crystal; symmetry; case; theory; result
Sc3GeTe2; P-3m1; -; r2SCAN+rVV10; computed band gap 0.00 eV
InSbTe; Pnma; -; derived from a search for surface states (r2SCAN+rVV10); share of the crystal's semilocal gap that the face keeps 100 %
ZrSc3N4; Cmmm; face: (2 0 1); r2SCAN+rVV10; "surface energy of the lowest termination of (201) 1.68 J/m²; work function of the lowest termination of (201) 2.33 eV"
Pb2Te3; C2/c; (20-1) surface; r2SCAN+rVV10; surface energy 0.41 J/m²
Ga4CdSb4Se; R3m; (11-20) surface; r2SCAN+rVV10; ionization energy 4.92 eV
La6Fe13Al; I4/mcm; -; r²SCAN; formation energy -0.01 eV per atom
LaGeI; P-3m1; -; r2SCAN+rVV10; "density 5.78 g/cm³; energy above competing phases 9 meV/atom; cohesive energy 4.54 eV/atom; states at Fermi level 0.36 per eV per atom"
La5Si2Bi2; Cmce; -; r2SCAN+rVV10; formation energy -0.97 eV per atom